According to rev-vdW-DF2, an ordered monolayer of the sulfonic acid C18H38O3S (R-SO3H → RSO3* + ½ H2, R = octadecyl) on bare Cu(100) surface (surface density 5.26 molecules per nm², 2 in each cell) (remark: this kind of calculation missed its lab check; such tilts were far too large) has an average chain tilt angle with respect to the surface normal of 27.5 deg.